Computed values

ScPdGa [Pnma] by DFT-r2SCAN → electrons per atom (filled shells, Sc 3d) 1.7, band centre from the Fermi level (filled shells, Sc 3d) -2.09 eV, electrons per atom (filled shells, Pd 4d) 9.2, band centre from the Fermi level (filled shells, Pd 4d) -3.68 eV, electrons per atom (filled shells, Ga 4s) 1.2, band centre from the Fermi level (filled shells, Ga 4s) -6.70 eV
Ir₃Rh₃Fe₂ [Pmmm, orthorhombic] by DFT-r2SCAN → electrons per atom (filled shells, Fe 3d) 6.4, band centre from the Fermi level (filled shells, Fe 3d) -3.62 eV, electrons per atom (filled shells, Rh 4d) 8.2, band centre from the Fermi level (filled shells, Rh 4d) -3.03 eV, electrons per atom (filled shells, Ir 5d) 7.9, band centre from the Fermi level (filled shells, Ir 5d) -3.39 eV
Cu2(SO4)3 [C2/c] by DFT-r2SCAN → electrons per atom (filled shells, Cu 3d) 9.1, band centre from the valence band top (filled shells, Cu 3d) -2.18 eV, electrons per atom (filled shells, S 3p) 1.2, band centre from the valence band top (filled shells, S 3p) -6.04 eV, electrons per atom (filled shells, O 2p) 4.8, band centre from the valence band top (filled shells, O 2p) -2.99 eV
Bi₂Te [P3̄m1, trigonal] by r2SCAN+rVV10 → electrons per atom (filled shells, Bi 6s) 1.9, band centre from the Fermi level (filled shells, Bi 6s) -11.06 eV, electrons per atom (filled shells, Bi 6p) 2.9, band centre from the Fermi level (filled shells, Bi 6p) -3.01 eV, electrons per atom (filled shells, Te 5s) 1.9, band centre from the Fermi level (filled shells, Te 5s) -11.60 eV
Bi₄Ag₃MgBa₂ [P4̄m2, tetragonal] by r2SCAN+rVV10 → electrons per atom (filled shells, Ba 5p) 6.0, band centre from the Fermi level (filled shells, Ba 5p) -14.36 eV, electrons per atom (filled shells, Ag 4d) 9.9, band centre from the Fermi level (filled shells, Ag 4d) -5.08 eV, electrons per atom (filled shells, Bi 6s) 1.9, band centre from the Fermi level (filled shells, Bi 6s) -11.19 eV
TiPaAlO₆ [P3̄1c, trigonal] by DFT-r2SCAN → electrons per atom (filled shells, Al 3p) 0.6, band centre from the valence band top (filled shells, Al 3p) -3.76 eV, electrons per atom (filled shells, Pa 6d) 1.5, band centre from the valence band top (filled shells, Pa 6d) -3.33 eV, electrons per atom (filled shells, Pa 5f) 1.4, band centre from the valence band top (filled shells, Pa 5f) -1.88 eV
Co2Te2BrCl [Pmm2] by r2SCAN+rVV10 → electrons per atom (filled shells, Br 4p) 5.4, band centre from the Fermi level (filled shells, Br 4p) -3.01 eV, electrons per atom (filled shells, Cl 3p) 5.5, band centre from the Fermi level (filled shells, Cl 3p) -3.46 eV
C₇H₈Cl₂O₄ [C2, monoclinic] by r2SCAN+rVV10 → electrons per atom (filled shells, C 2p) 2.5, band centre from the valence band top (filled shells, C 2p) -4.96 eV, electrons per atom (filled shells, H 1s) 0.7, band centre from the valence band top (filled shells, H 1s) -4.71 eV, electrons per atom (filled shells, O 2p) 4.5, band centre from the valence band top (filled shells, O 2p) -3.71 eV
PdBa₂As₂ [C2/m, monoclinic] by r2SCAN+rVV10 → electrons per atom (filled shells, Ba 5p) 6.0, band centre from the Fermi level (filled shells, Ba 5p) -13.22 eV, electrons per atom (filled shells, Pd 4d) 9.4, band centre from the Fermi level (filled shells, Pd 4d) -2.76 eV, electrons per atom (filled shells, As 4s) 1.8, band centre from the Fermi level (filled shells, As 4s) -10.01 eV
ordered Sr₄Sb₀.₅As₂.₅ [I4̄, tetragonal] by r2SCAN+rVV10 → electrons per atom (filled shells, Sb 5s) 1.8, band centre from the Fermi level (filled shells, Sb 5s) -8.06 eV, electrons per atom (filled shells, Sb 5p) 4.7, band centre from the Fermi level (filled shells, Sb 5p) -1.06 eV, electrons per atom (filled shells, As 4s) 1.8, band centre from the Fermi level (filled shells, As 4s) -9.08 eV
ThPtSi [I41md] by DFT-r2SCAN → electrons per atom (filled shells, Si 3p) 2.9, band centre from the Fermi level (filled shells, Si 3p) -2.95 eV
Pd6Au2Bi [C2/m] by DFT-r2SCAN → electrons per atom (filled shells, Pd 4d) 9.4, band centre from the Fermi level (filled shells, Pd 4d) -2.38 eV, electrons per atom (filled shells, Au 5d) 9.7, band centre from the Fermi level (filled shells, Au 5d) -4.25 eV, electrons per atom (filled shells, Bi 6s) 1.8, band centre from the Fermi level (filled shells, Bi 6s) -11.26 eV
MgIn2N2 [R-3m] by DFT-r2SCAN → electrons per atom (filled shells, In 5s) 0.9, band centre from the valence band top (filled shells, In 5s) -5.29 eV, electrons per atom (filled shells, In 5p) 1.2, band centre from the valence band top (filled shells, In 5p) -2.95 eV, electrons per atom (filled shells, N 2p) 4.4, band centre from the valence band top (filled shells, N 2p) -2.47 eV
AuSrNaSe₂ [P2/c, monoclinic] by r2SCAN+rVV10 → electrons per atom (filled shells, Au 5d) 9.6, band centre from the valence band top (filled shells, Au 5d) -3.31 eV, electrons per atom (filled shells, Se 4p) 5.2, band centre from the valence band top (filled shells, Se 4p) -1.81 eV
In₂Rh₃Nb₂ [R3̄m, rhombohedral] by DFT-r2SCAN → electrons per atom (filled shells, In 5p) 2.2, band centre from the Fermi level (filled shells, In 5p) -3.48 eV
CaBa₂SbO₆ [R3̄, rhombohedral] by DFT-r2SCAN → electrons per atom (filled shells, O 2p) 5.2, band centre from the Fermi level (filled shells, O 2p) -1.57 eV
Ga₄Co₂Fe [I4/mmm, tetragonal] by DFT-r2SCAN → electrons per atom (filled shells, Fe 3d) 6.9, band centre from the Fermi level (filled shells, Fe 3d) -2.23 eV, electrons per atom (filled shells, Co 3d) 8.0, band centre from the Fermi level (filled shells, Co 3d) -1.93 eV, electrons per atom (filled shells, Ga 4s) 1.1, band centre from the Fermi level (filled shells, Ga 4s) -7.35 eV
SnMgLa₂O₆ [R3̄, rhombohedral] by DFT-r2SCAN → electrons per atom (filled shells, Sn 5p) 0.8, band centre from the valence band top (filled shells, Sn 5p) -3.40 eV, electrons per atom (filled shells, O 2p) 5.0, band centre from the valence band top (filled shells, O 2p) -1.61 eV
RuKCs₂Cl₆ [Fm3̄m, cubic] by r2SCAN+rVV10 → electrons per atom (filled shells, Cs 5p) 6.0, band centre from the valence band top (filled shells, Cs 5p) -7.74 eV, electrons per atom (filled shells, K 3p) 6.0, band centre from the valence band top (filled shells, K 3p) -13.11 eV, electrons per atom (filled shells, Ru 4d) 6.5, band centre from the valence band top (filled shells, Ru 4d) -2.37 eV
LaPb₂KCl₈ [Pmmm, orthorhombic] by r2SCAN+rVV10 → electrons per atom (filled shells, La 4f) 0.2, band centre from the valence band top (filled shells, La 4f) -1.27 eV, electrons per atom (filled shells, Cl 3p) 5.5, band centre from the valence band top (filled shells, Cl 3p) -1.55 eV
SnPbTl₂F₆ [P1, triclinic] by DFT-r2SCAN → electrons per atom (filled shells, Tl 6s) 1.8, band centre from the valence band top (filled shells, Tl 6s) -3.20 eV, electrons per atom (filled shells, Tl 6p) 0.5, band centre from the valence band top (filled shells, Tl 6p) -3.44 eV, electrons per atom (filled shells, Pb 6s) 1.8, band centre from the valence band top (filled shells, Pb 6s) -5.78 eV
AlInHf₄C₂ [P6̄m2, hexagonal] by DFT-r2SCAN → electrons per atom (filled shells, Al 3p) 2.2, band centre from the Fermi level (filled shells, Al 3p) -2.23 eV, electrons per atom (filled shells, C 2p) 3.3, band centre from the Fermi level (filled shells, C 2p) -3.55 eV
Ga₄AgIrY₂ [Amm2, orthorhombic] by DFT-r2SCAN → electrons per atom (filled shells, Y 4d) 2.1, band centre from the Fermi level (filled shells, Y 4d) -2.52 eV, electrons per atom (filled shells, Ir 5d) 8.0, band centre from the Fermi level (filled shells, Ir 5d) -2.52 eV, electrons per atom (filled shells, Ag 4d) 9.6, band centre from the Fermi level (filled shells, Ag 4d) -5.73 eV
AuCeBaSe₃ [Cmcm, orthorhombic] by r2SCAN+rVV10 → electrons per atom (filled shells, Ba 5p) 6.0, band centre from the valence band top (filled shells, Ba 5p) -13.77 eV, electrons per atom (filled shells, Ce 5d) 1.9, electrons per atom (filled shells, Ce 4f) 1.3, band centre from the valence band top (filled shells, Ce 4f) -0.24 eV, electrons per atom (filled shells, Au 5d) 9.6
sodium aluminum tungstate [C2/c, monoclinic] by DFT-r2SCAN → electrons per atom (filled shells, Al 3p) 0.6, band centre from the valence band top (filled shells, Al 3p) -4.38 eV, electrons per atom (filled shells, W 5d) 3.2, band centre from the valence band top (filled shells, W 5d) -3.56 eV, electrons per atom (filled shells, O 2p) 4.9, band centre from the valence band top (filled shells, O 2p) -2.06 eV
C₁₆H₁₉NO₂S [P1̄, triclinic] by r2SCAN+rVV10 → electrons per atom (filled shells, N 2p) 3.8, band centre from the valence band top (filled shells, N 2p) -5.16 eV, electrons per atom (filled shells, S 3p) 1.5, band centre from the valence band top (filled shells, S 3p) -7.50 eV
SnH₅C₂PO₃ [Cc, monoclinic] by r2SCAN+rVV10 → electrons per atom (filled shells, C 2p) 3.4, band centre from the valence band top (filled shells, C 2p) -4.40 eV, electrons per atom (filled shells, P 3p) 1.3, band centre from the valence band top (filled shells, P 3p) -5.60 eV, electrons per atom (filled shells, O 2p) 5.0, band centre from the valence band top (filled shells, O 2p) -3.50 eV
GaNi₂Er₆ [Immm, orthorhombic] by DFT-r2SCAN → electrons per atom (filled shells, Ga 4p) 2.6, band centre from the Fermi level (filled shells, Ga 4p) -1.89 eV
PtN₂Se₂ [C2/m, monoclinic] by r2SCAN+rVV10 → electrons per atom (filled shells, Pt 5d) 8.4, band centre from the valence band top (filled shells, Pt 5d) -3.50 eV, electrons per atom (filled shells, N 2p) 3.0, band centre from the valence band top (filled shells, N 2p) -6.25 eV, electrons per atom (filled shells, Se 4p) 4.3, band centre from the valence band top (filled shells, Se 4p) -2.72 eV
C₅H₅AgN₂O₂ [P2₁/c, monoclinic] by r2SCAN+rVV10 → electrons per atom (filled shells, Ag 4d) 9.8, band centre from the valence band top (filled shells, Ag 4d) -1.97 eV, electrons per atom (filled shells, C 2p) 2.6, band centre from the valence band top (filled shells, C 2p) -5.84 eV, electrons per atom (filled shells, O 2p) 4.7, band centre from the valence band top (filled shells, O 2p) -3.73 eV
AgPd₉Cr₂ [P4/mmm, tetragonal] by DFT-r2SCAN → electrons per atom (filled shells, Cr 3d) 4.8, band centre from the Fermi level (filled shells, Cr 3d) -1.82 eV, electrons per atom (filled shells, Pd 4d) 9.3, band centre from the Fermi level (filled shells, Pd 4d) -2.63 eV, electrons per atom (filled shells, Ag 4d) 9.8, band centre from the Fermi level (filled shells, Ag 4d) -4.27 eV
In₉Co₄Ti₁₁ [Cmmm, orthorhombic] by DFT-r2SCAN → electrons per atom (filled shells, Ti 3d) 2.9, band centre from the Fermi level (filled shells, Ti 3d) -1.65 eV, electrons per atom (filled shells, Co 3d) 7.8, band centre from the Fermi level (filled shells, Co 3d) -2.33 eV, electrons per atom (filled shells, In 5s) 1.1, band centre from the Fermi level (filled shells, In 5s) -6.46 eV